We ran HSEsol on La2HfTiO7 (space group Imma, No. 74) (remark: doubtful: it includes the strain energy of another functional's geometry) and found that its E_mix (ref. La2Ti2O7 and La2Hf2O7, both Fd-3m) is 2.773 meV/atom.